{"formula": "BiScO4", "sg": "Cmmm, No. 65", "xc": "a learned potential, Reuss's bound at 300 K, on a structure that the potential relaxed and DFT didn't", "Reuss bulk modulus at 300 K by a learned potential [GPa]": 170.0}
{"formula": "wurtzite CdTe", "sg": "P63mc", "xc": "a learned potential, Reuss's bound at 300 K, on a structure that the potential relaxed and DFT didn't", "Reuss bulk modulus at 300 K by a learned potential [GPa]": 44.4, "measured": "CdTe (F-43m): bulk modulus 42.9 GPa"}
{"formula": "LiLa2SbO6", "sg": "P21/c", "xc": "a learned potential, Reuss's bound at 300 K, on a structure that the potential relaxed and DFT didn't", "Reuss bulk modulus at 300 K by a learned potential [GPa]": 94.4}
{"formula": "BaAg2O2", "sg": "I41/amd, No. 141", "xc": "a learned potential, Reuss's bound at 300 K, on a structure that the potential relaxed and DFT didn't", "Reuss bulk modulus at 300 K by a learned potential [GPa]": 58.3}
{"formula": "PdAu", "sg": "R-3m, No. 166", "xc": "a learned potential, Reuss's bound at 300 K, on a structure that the potential relaxed and DFT didn't", "Reuss bulk modulus at 300 K by a learned potential [GPa]": 179.0}
{"formula": "spinel CuAl5S8", "xc": "a learned potential, Reuss's bound at 300 K, on a structure that the potential relaxed and DFT didn't", "Reuss bulk modulus at 300 K by a learned potential [GPa]": 98.5}
{"formula": "Mo2SbS2", "sg": "P21/m, No. 11", "xc": "a learned potential, Reuss's bound at 300 K, on a structure that the potential relaxed and DFT didn't", "Reuss bulk modulus at 300 K by a learned potential [GPa]": 92.5}